First-principles data

formula & symmetry & system & method & remark & N_p↑ − N_p↓ in the atom's PAW sphere [electrons] \\
\hline
monoclinic HfO₂ & P2₁/c & La_Hf-V_O associate, charge 0, spin 1/2, on the O site with 3 Hf at a mean 2.08 Å, about C1 symmetry, nucleus: O with 4 Hf at 2.12 to 2.29 Å, 2.12 Å from the atom with the most spin & HSE06 & - & 0.009 \\
low quartz (SiO₂) & - & F_O-Hᵢ associate, charge +1, spin 1/2, about C1 symmetry, nucleus: O with 2 Si at 1.61 to 1.62 Å, 2.48 Å from the atom with the most spin & HSE06 & this charge is never the stable one & 0.011 \\
α-Al₂O₃ & - & Mg_Al center, charge 0, spin 1/2, about C1 symmetry, nucleus: O with 3 Al at 1.87 to 2.05 Å and 1 Mg at 2.34 Å, with the most spin & HSE06 & - & 0.576 \\